Simulation summary

| formula | symmetry | system | functional | remark | result | experimental value |
|---|---|---|---|---|---|---|
| PbCsClBr2 | P4/mmm | at 2 GPa | WC | - | calculated band gap 1.21 eV | PbCsClBr2 (phase not stated) at ambient pressure: band gap = 2.57 eV (polycrystal) |
| ordered Sn0.25Ge0.125Si0.625 | Cm | +2.4% axial strain in the [001] direction | DFT-r2SCAN | doubtful: so small a gap may close between the k-points | calculated band gap 0.08 eV | - |
| CrWO6 | - | two-dimensional structure, in the unit cell of WMoO6 | DFT-PBEsol | doubtful | electron affinity 8.20 eV | - |
| Ni6SbTe2 | I4mm | - | DFT (LDA) | - | lattice constant a 3.739 Å; lattice constant c 18.69 Å; density 9.270 g/cm³; mean distance to the nearest neighbour 2.514 Å | - |